Calculated properties

| Compound | Symmetry | System | expt. | Theory | Result |
|---|---|---|---|---|---|
| hexagonal ScIn₅S₉ | P6₃cm, No. 185 | carriers: electrons | - | HSE06 | m_e* (HSE06, lightest direction) 0.38 mₑ; m_e* (HSE06, heaviest direction) 2.21 mₑ; assured electron DOS mass m_de calculated with the HSE06 hybrid functional 1.62 mₑ; HSE06 Fermi surface complexity factor for electrons 5.4; assured electron complexity factor (HSE06) 5.4; minimum vertical separation between the two lowest conduction bands near the CBM (HSE06) 0.00 eV |
| orthorhombic Ca₃Al₂Sb₄ | Pnnm, No. 58 | temperature: 900, bands: hse06, carriers: holes, doping: 19 | - | perturbation theory (r2SCAN) | electronic dielectric constant supplied to AMSET 10.5 |
| HfTaC2 | I41/amd | - | - | r2SCAN | total magnetic moment per atom 0.0 μ_B/atom |
| RuOsP8 | P-31c | start: r²SCAN, carriers: holes | - | G₀W₀@r2SCAN, with spin-orbit coupling where it matters, averaged at 300 K, over all directions | avg. m_h* at the G0W0 level 0.85 mₑ |
| cubic NiS | Fm3̄m, No. 225 | - | NiS (NiAs type, P63/mmc): bulk modulus 156 GPa (isothermal, powder XRD) | r2SCAN, Reuss's bound at 300 K | r2SCAN Reuss-averaged bulk modulus at 300 K 104.1 GPa |
| cubic LiZn₂Sb | Fm3̄m, No. 225 | - | - | r2SCAN | ΔH_f 0.0 eV/atom |
| alpha-SrCN₂ | Pnma, No. 62 | - | - | r2SCAN | r2SCAN-calculated ε_inf 3.06 |
| cubic RaHfO₃ | Pm3̄m, No. 221 | - | - | HSE06 | computed band-gap energy 5.2 eV |